Calculated properties

Calculations on the etch step (*O)2SiF2 + HF(g) + NH3(g) → (*O)SiF3 + *OH + NH3(g) (HF breaking the Si-O back bond, with NH3 as the proton's relay; once the site has reacted with 1 HF) on α-quartz SiO$_{2}$(10-10) with 7.6 vicinal silanols per nm² (1.31 nm² cell) with RPBE//r2SCAN+rVV10 (remark: r2SCAN+rVV10 missed its lab check on barriers; a better way to the gas may need less; a lower path may exist; a proton is already shared or passed in the adsorbed state) yield an overall barrier (largest rise from any state to a later one, desorption included) of 1.14 eV.